Simulation summary

DFT-PBE run on Nb2AsP [Cm], +0.8% uniaxial strain along [100] finished: lattice parameter a = 12.17 Å, b lattice parameter = 3.404 Å, c-axis lattice parameter = 10.20 Å, crystal density = 7.171 g/cm^3, average distance from each atom to its closest neighbor = 2.564 Å, shortest bond length from Nb to its first coordination sphere = 2.537 Å